Crystal & Symmetry & Case & Method & Remark & Result \\
\hline
corundum (aluminum oxide) & - & Cu–La complex (Cu_i–La_Al), charge 0, spin 1/2, about C1 symmetry, nucleus: O with 4 Al at 1.85 to 1.99 Å, 2.4 Å from the atom with the most spin & DD-PBE0 on HSE06 geometries & this charge is never the stable one & ¹⁷O isotropic hyperfine coupling constant -70.7 MHz; ¹⁷O dipolar hyperfine coupling T (A∥ = a_iso + 2T) -8.04 MHz; ¹⁷O NQCC 2.47 MHz; Voronoi spin population of the atom 0.056 electrons \\
bond scission of adsorbed CF3C(O)2CC(CF3)O that gives CF3C(O)CC(CF3)O* and O* on rhodium (100) & - & - & r²SCAN+rVV10//rev-vdW-DF2 & not checked against measurements & reaction energy for separately adsorbed reactants and products -0.95 eV \\
[ReO3(OH)(H2O)](aq) + C6H6O2(aq) = [ReO3(C6H5O2)(H2O)](aq) + H2O & - & ligand, in any protonation state: catecholate & r²SCAN-D4/SMD//B3LYP-D4 with 12 explicit outer waters & not checked against measurements, and ωB97M-V/SMD's mean absolute error on binding constants is 2.5 log units; a species may have a lower form; a species often fell apart among outer waters & common logarithm of the reaction equilibrium constant at 25 °C 2.5 \\
amorphous oxide of Ga and Zn in the atomic ratio 1:2 & - & Ga atom (bonded to 4 O; to 5 O without the defect; 2.37 Å from the defect) at an O vacancy holding one H (charge +1; as H on metal; the missing O was bonded to 2 Ga and 1 Zn; nearest metals Ga at 2.1 Å, Zn at 2.3 Å, Ga at 2.4 Å, Ga at 3.0 Å and Zn at 3.2 Å) & HSE06 on r²SCAN geometries & such values missed their lab check; a learned potential made the glass; includes a lasting rearrangement of the glass & nuclear quadrupole coupling constant C_Q of ⁷¹Ga 32.7 MHz \\
molybdenum phosphide & P-6m2 & structure type WC, shear plane (0001), shear direction [2-1-10], other σij = 0 & RPBE & - & τ_true(γ = 21%) 23.9 GPa \\
dissociation of adsorbed Al(C2H5)3F into adsorbed Al(C2H5)3 and F on the Al/Ru-terminated RuAl(110) surface & - & - & rev-vdW-DF2 & this method puts whole depositions too far uphill; a bond is so stretched that an adsorbate may be little more than its pieces & reaction energy for separately adsorbed reactants and products 0.26 eV \\
interstitial O in a non-crystalline In-Ga-Zn mixed oxide (In:Ga:Zn = 2:1:2 by moles of metal) & - & at a site where it rests at charge 0 as a peroxide ion, with O bonded to Zn at 2.10 Å, In at 2.20 Å, In at 2.23 Å, and O bonded to In at 2.30 Å, In at 2.41 Å, In at 2.44 Å, Fermi level at the conduction band minimum, against ½O2 & DD-PBE0 & a learned potential made the glass; not checked against measurements, and a related check on crystals missed; a single hole may be bound too weakly; one site in one model & ΔEf (charge -1) 0.34 eV \\
silicon-I & - & S–In complex (S_Si–In_Si), charge 0, spin 1/2, about C3v symmetry, nucleus: Si with 3 Si at 2.34 to 2.35 Å and 1 S at 2.39 Å, with the most spin, mean of 3 alike & PBEsol on HSE06 geometries & probably depends on the cell's size; the isotropic part lacks core polarization & isotropic part of the ²⁹Si hyperfine tensor -24.7 MHz; ²⁹Si dipolar hyperfine coupling T (A∥ = a_iso + 2T) -9.77 MHz \\
tantalum nitride & P-62m & migration of the Li interstitial & r²SCAN & not checked against measurements; may not be converged with the cell's size & dissolution energy of Li at the rate-limiting saddle point (reference: bulk lithium) 5.93 eV \\
α-gallium nitride & - & O–B complex (O_N–B_Ga), charge +1, Cs symmetry, local vibrational mode: the 2nd highest of 10 & PBEsol at r²SCAN's lattice & - & harmonic frequency 912 cm-1 \\
gaseous V(O)Et3 & - & name: triethyloxovanadium & binary-encounter-Bethe (BEB) theory on Hartree-Fock orbitals with an ωB97M-V threshold & not checked against measurements & total ionization cross section at an incident electron energy of 70 eV 21.1 Å²; total ionization cross section at an incident electron energy of 100 eV 20.9 Å²; total ionization cross section at an incident electron energy of 200 eV 16.9 Å²; total ionization cross section at an incident electron energy of 500 eV 10.1 Å²; total ionization cross section at an incident electron energy of 1000 eV 6.14 Å² \\
a-ZrF4 & - & reaction Zr* + 4 F* + 4 Al(CH3)3(g) → Zr vacancy + Zr(CH3)4(g) + 4 AlF(CH3)2(g) at a top Zr atom (originally bonded to 6 F), surface area of 1.39 nm² per cell & RPBE//r²SCAN+rVV10 & r2SCAN+rVV10 missed its lab check on which materials etch; one site of one small amorphous model & overall ΔE per removed atom 2.87 eV \\
shorted capacitor of wurtzite Al0.67Sc0.33N (0001) on Ti-ended TiN(111) and under W(110) & - & 8 cation planes thick, ordered alloy with zigzag chains of the rarer cation, rock-salt TiN and bcc W strained to fit the film, abrupt single-domain model, at the bottom electrode & RPBE on r²SCAN+rVV10 geometries & the same calculation in r2SCAN+rVV10 missed its lab check; the bottom electrode is strained by up to 5.6%; includes any change in the interface's bonding & switching-induced shift of the electron injection barrier (P away from minus toward the electrode) -1.03 eV \\
extra Al atom in amorphous sp²-bonded BN & - & q = +3 e, Fermi level in mid-gap, arithmetic mean over the global-minimum sites of the cells & DD-PBE0 on r²SCAN geometries & not checked against measurements; the glass is a bond-switching model; the glass settled further in some cells; charge or spin leaves the guest in some cells; an electronic state is unsure & insertion energy relative to an isolated Al atom -2.65 eV \\
the aqueous cleavage of the Y-O bond of YCl2(H2O)-OY(OH)2(H2O) (a cluster model of Y2O3) by H2O2 (keeping its O-O bond) & - & 3 further explicit waters, etchant at 1 mol/L, a path on which the metal first binds the new group & LC-ωPBE-D3(BJ)/SMD//B3LYP-D4 & this method missed its lab check; the change with temperature is unreliable; the metal has fewer neighbors than in many solids, so may react far more easily than its film; the metal may hold too few waters; ωB97M-V's barriers on metals are below measured ones; forms with a further bridge, which can be much lower, were left out & log₁₀(k_TST/s⁻¹) per bond (80 °C, [etchant] = 1 M) 6.2 \\
a-Ga2O3 & - & O atom (neighbours Ga at 1.90 Å (which has 4 O), Ga at 1.94 Å (4 O), Ga at 1.98 Å (5 O); 1.47 Å from the defect) at an O vacancy (charge +2; the missing O was bonded to 4 Ga; nearest metals Ga at 2.1 Å, Ga at 2.1 Å, Ga at 2.3 Å, Ga at 2.4 Å and Ga at 3.1 Å) & r²SCAN with a full core hole & such values missed their lab check; a learned potential made the glass & shift in the O K-edge absorption threshold with respect to the same atom without the defect 0.11 eV; shift in the center of gravity of the O K-edge absorption relative to the same atom without the defect -0.14 eV \\
amorphous SiBCN with 8 at.% H (Si28B24N54C8H10 model) & - & reaction Si-N + CH3OH → Si-OCH3 + H-N of one molecule with one Si-N bond, minimum from a search over such bonds & r²SCAN+rVV10 & this method missed its lab check on reaction energies; the glass is a bond-switching model; this glass's gap and easiest reactions may be those of defects & reaction energy relative to the gas-phase molecule and the pristine glass (negative = exothermic) -2.26 eV \\
dissociation of adsorbed MoBr4 into MoBr3* and Br* on Si-terminated Mo5Si3(110) & - & - & RPBE//rev-vdW-DF2 & this method puts whole depositions too far uphill & reaction energy for separately adsorbed reactants and products -1.96 eV \\
bare Ir(111) & - & surface Ir atom (bonded to 9 Ir, and to O of the adsorbate; level with the adsorbate-free surface's top heavy atom; one of 2 alike) beside the adsorbed product of the step Cu(acac)2 → Cu(acac)* + acac*, coverage 0.98 per nm² & RPBE ΔSCF on r²SCAN+rVV10 geometries & its lab check passed, but had no case like this; the product may have lower forms & Ir 4f7/2 core-level binding energy relative to EF (calibrated against one experimental peak) 60.64 eV; Ir 4f7/2 binding energy shift relative to the substrate peak -0.17 eV \\
the aqueous cleavage of the Si-Si bond of SiH(OH)2-SiH3 (a cluster model of silicon) by OH⁻ with N(CH3)4⁺ & - & 3 further explicit waters, etchant at 1 mol/L, its parts already together, associative path & PBE0-D3(BJ)/SMD//B3LYP-D4 & this method missed its lab check; rough, as its top isn't a saddle & activation free energy at 25 °C (largest rise from the reactants or any earlier minimum) 54.0 kJ/mol; lg(k/s⁻¹) per bond from Eyring theory at 25 °C and c(preassociated etchant) = 1 mol/L 3.3 \\
amorphous oxide of In and Zn in the atomic ratio 1:5 & - & H atom (neighbours Zn at 1.65 Å (which has 3 O), In at 1.83 Å (4 O); nearest O at 2.35 and 2.53 Å) at an O vacancy holding two H (charge 0; as two H on metals; the missing O was bonded to 2 In and 2 Zn; nearest metals Zn at 2.1 Å, Zn at 2.1 Å, In at 2.2 Å, In at 2.8 Å and Zn at 3.2 Å) & LAK on r²SCAN geometries & such values missed their lab check, which had only other elements; a learned potential made the glass & ²H C_Q 0.072 MHz; quadrupole asymmetry parameter η 0.39 \\
sodium-doped ZrO2 in the polar Pca2_1 phase, Na on 6.25% of cation sites with compensating V_O on 4.69% of O sites & - & fully relaxed (zero stress), one Zr30Na2O61 SQS realization, single ferroelectric domain, Voigt axes 1 ∥ long lattice vector and 3 ∥ P counted from fluorite & GGA-PBEsol & not checked against measurements & e33 piezoelectric coefficient -0.72 C m⁻²; e31 piezoelectric coefficient -0.64 C m⁻²; e32 piezoelectric coefficient -1.41 C m⁻²; e15 piezoelectric coefficient 0.04 C m⁻²; e24 piezoelectric coefficient 0.62 C m⁻² \\
amorphous oxide of In and Ga in the atomic ratio 1:2 & - & O atom (neighbours Ga at 1.84 Å (which has 3 O), Ga at 1.85 Å (4 O), In at 2.21 Å (6 O); 2.74 Å from the defect) at an O vacancy (charge +1; the missing O was bonded to 1 In and 2 Ga; nearest metals Ga at 1.6 Å, In at 1.8 Å, Ga at 2.6 Å, Ga at 3.3 Å and In at 3.4 Å) & HSE06 on r²SCAN geometries & a learned potential made the glass; this form is never the stable one in HSE06 & Ns↑ − Ns↓ in the atom's PAW sphere 0.004 electrons; p-electron spin moment of the atom within its PAW sphere 0.055 electrons \\
Mo_Ti defect 5.1 Å beneath the Si/Ti-terminated (210) surface of TiSi & - & unit-cell axes b < c < a & BEEF-vdW on rescaled rev-vdW-DF2 geometries & the same calculation in rev-vdW-DF2 missed its lab check on pure metals & substitution energy of Mo for Ti relative to bulk Mo and bulk Ti 0.85 eV \\